Computed values

Rh2ZnAl8 (C2/m) was studied in r2SCAN, where its absorption of a small sphere in water (400 to 700 nm) equals 9.9 μm²/μm³ and its absorption of a small sphere in water (700 to 1350 nm) equals 4.2 μm²/μm³.

Within r2SCAN+U shifted to the HSE06 gap, the barium vanadium fluoride BaV₂F₈ (C2/m, No. 12) is found to have a refractive index at long wavelengths of 1.57, an electronic permittivity of 2.46, a refractive index at 589 nm of 1.58, a birefringence at long wavelengths of 0.080, a birefringence at 589 nm of 0.086 and a Abbe number of 57.

Fe19Ge12 (C2) was studied in r2SCAN, where its formation energy equals 0.00 eV per atom.

Within r2SCAN+rVV10 shifted to the HSE06 gap, the potassium lanthanum terbium selenide K₃La₂TbSe₆ (C2/m, No. 12) (remark: 4f levels left out) is found to have an onset of direct absorption at 1 per μm of 3.36 eV, a computed onset above band gap of 0.46 eV, an onset of direct absorption at 10 per μm of 3.49 eV, a direct absorption at 589 nm of 0.00 per μm and an efficiency of an ideal solar cell 0.5 μm thick by direct absorption of 1.7 %.

CoO₉P₃ (Pccn, No. 56) was studied in HSE06, where its sizes of the largest moments within atomic spheres (Co) equals 3.16 μB.

Within r2SCAN, MgAg3Zn (C2/c) is found to have a reflectance (450 nm) of 63 %, a reflectance (550 nm) of 72 %, a reflectance (633 nm) of 83 % and a reflectance (650 nm) of 84 %.

Within r2SCAN+U+rVV10, the potassium silver manganese iodide KAgMnI₄ (I-4, No. 82) is found to have an electron density of states mass of 0.56 m_e, an effective density of conduction states at 300 K of 1.1e+19 per cm³, a distance to the next conduction band of its spin of 0.26 eV, a hole mass of 3.8 m_e, a hole density of states mass of 4.4 m_e and an effective density of valence states at 300 K of 2.3e+20 per cm³.

the sodium lithium hafnium bromide NaLiHfBr₆ (P-31c, No. 163) was studied in r2SCAN+rVV10 shifted to the HSE06 gap, where its refractive index at 589 nm (across c) equals 1.98 and its refractive index at 589 nm (along c) equals 1.97.

CaNi₆Al₁₂ intermetallic (R-3m, No. 166) was studied in r2SCAN, where its interband ε2 (0.5 eV) equals 64, its interband ε2 (0.75 eV) equals 54, its interband ε2 (1 eV) equals 41, its interband ε2 (1.25 eV) equals 36, its interband ε2 (1.5 eV) equals 40 and its interband ε2 (2 eV) equals 32.

Within r2SCAN, YSc₂Ni intermetallic (Pnma, No. 62) is found to have a mean Bader charge (Y) of 1.14 e, a mean Bader charge (Sc) of 0.80 e and a mean Bader charge (Ni) of -2.74 e.

the thorium plutonium telluride ThPuTe₆ (Amm2, No. 38) was studied in r2SCAN+rVV10, where its formation energy equals -1.04 eV per atom.

Ta₃Nb₄Au₂ intermetallic (C2/m, No. 12) was studied in r2SCAN, where its resistivity times mean free path along worst axis equals 16.8 ×10⁻¹⁶ Ω m².

Within r2SCAN, the lanthanum cerium vanadium nitride LaCeVN₄ (Cmcm, No. 63) is found to have a mean Bader basin volume (La) of 17.8 Å³, a mean Bader basin volume (Ce) of 16.6 Å³, a mean Bader basin volume (V) of 6.8 Å³ and a mean Bader basin volume (N) of 12.9 Å³.

Within r2SCAN+rVV10, AsCs₂H (Cmcm, No. 63) is found to have a hole mass (along b) of 1.7 m_e, a hole mass (along c) of 2.8 m_e and a hole mass (along a) of 2.9 m_e.

PtCu6Ga2 (C2/c) was studied in r2SCAN, where its electrons per atom (filled shells, Ga 4p) equals 2.6 and its band centre from the Fermi level (filled shells, Ga 4p) equals -4.30 eV.

the magnesium manganese chloride MgMn₅Cl₁₂ (C2/m, No. 12) was studied in r2SCAN+U+rVV10, where its electron effective mass equals 1.80 electron masses.

C₁₄H₁₁FN₂O₃ (Cc, No. 9) was studied in r2SCAN+rVV10 shifted to the HSE06 gap, where its computed onset above band gap equals 0.00 eV, its onset of direct absorption at 10 per μm equals 2.58 eV, its direct absorption at 589 nm equals 0.00 per μm and its efficiency of an ideal solar cell 0.5 μm thick by direct absorption equals 11.4 %.

the cesium plutonium hafnium telluride Cs₃Pu₂HfTe₆ (C2/m, No. 12) was studied in r2SCAN+rVV10, where its volume equals 38.9 Å³ per atom.

La₂NiGa₇ intermetallic (P-4m2, No. 115) was studied in r2SCAN, where its states at the Fermi level per eV per atom of its element (La 5d) equals 0.49, its states at the Fermi level per eV per atom of its element (La 4f) equals 0.10, its states at the Fermi level per eV per atom of its element (Ni 3d) equals 0.56, its states at the Fermi level per eV per atom of its element (Ga 4s) equals 0.047 and its states at the Fermi level per eV per atom of its element (Ga 4p) equals 0.19.

C₉H₁₂CuN₄O₆ (P-1, No. 2) was studied in r2SCAN+rVV10, where its computed least direct gap equals 2.02 eV.

Within r2SCAN, Cu₃Ag₄ intermetallic (I4mm, No. 107) is found to have a states at the Fermi level per eV per atom of its element (Cu 3d) of 0.087 and a states at the Fermi level per eV per atom of its element (Ag 4d) of 0.044.

Within r2SCAN, the yttrium chromium carbide Y₅Cr₂C₇ (Cmmm, No. 65) is found to have an elastic constant (C44) of 115 GPa, an elastic constant (C55) of 38.6 GPa and an elastic constant (C66) of 51.5 GPa.

C₁₁H₁₄Cl₃NO₃ (P2₁, No. 4) was studied in r2SCAN+rVV10 shifted to the HSE06 gap, where its refractive index at long wavelengths equals 1.65, its electronic permittivity equals 2.73, its refractive index at 589 nm equals 1.68, its birefringence at long wavelengths equals 0.150, its birefringence at 589 nm equals 0.164 and its Abbe number equals 38.

Within r2SCAN, NaSrVS4 (P21/m) is found to have a distance to the next valence band of 0.22 eV.

Within r2SCAN, D019 WIr3 (P63/mmc) is found to have an electrons per atom (filled shells, W 5d) of 4.8, a band centre from the Fermi level (filled shells, W 5d) of -4.10 eV, an electrons per atom (filled shells, Ir 5d) of 7.8 and a band centre from the Fermi level (filled shells, Ir 5d) of -4.23 eV.

Within r2SCAN, Ag₂F₆H₃ (C2/c, No. 15) is found to have a hole mass (along b) of 5.1 m_e, a hole mass (at 6° from the normal to the ab plane) of 10 m_e and a hole mass (at 6° from a) of 24 m_e.

Within r2SCAN, O₁₂P₄Pu (P-1, No. 2) is found to have a sizes of spin moments (with spin-orbit coupling, Pu) of 3.45 μB and a net spin moment (with spin-orbit coupling) of 3.85 μB per formula unit.

Li2Nb4O11 (C2/c) was studied in r2SCAN + SOC, where its valence spin splitting equals 0.00 meV, its valence spin splitting coefficient α equals 0.00 eV Å, its conduction spin splitting equals 0.00 meV and its conduction spin splitting coefficient α equals 0.00 eV Å.

Within r2SCAN, CuAu₄Zn₂Al intermetallic (R-3m, No. 166) is found to have an electrons per atom (filled shells, Al 3p) of 2.9 and a band centre from the Fermi level (filled shells, Al 3p) of -4.61 eV.

Within r2SCAN, Br₄ClLi₅ (P3m1, No. 156) is found to have a distance to the next valence band of 0.00 eV.

Within r2SCAN, the scandium palladium germanide ScPd₇Ge₂ (I4/mmm, No. 139) is found to have an electrons per atom (filled shells, Ge 4p) of 2.7 and a band centre from the Fermi level (filled shells, Ge 4p) of -4.26 eV.

the lutetium copper tungsten oxide LuCuW₂O₈ (P2/c, No. 13) was studied in r2SCAN, where its electron effective mass equals 3.20 electron masses.